DFT results

[RPBE on r²SCAN geometries] WSi2 in I4/mmm, Sb migration by the interstitial mechanism (remark: not checked against measurements; may not be converged with the cell's size): transition-state solution energy of Sb, highest saddle, vs. elemental bulk Sb = 11.33 eV